{"compound": "amorphous SiO2 with 4.1 OH/nm²", "system": "band of the bend of OH bonded to Si (mixed with the motion of the slab's own bonds; the lower in wavenumber of 2 such; one mode per cell) at the reacting site before the step O-H* + SiMe3Cl → O-SiMe2Cl* + CH4, in-plane cell area of 1.5 nm²", "method": "rev-vdW-DF2", "remark": "such values missed their lab check in r2SCAN+rVV10; one small patch, and a learned potential made the glass; less sure, as it couples to atoms that were held", "ω_harm [cm^-1]": 817}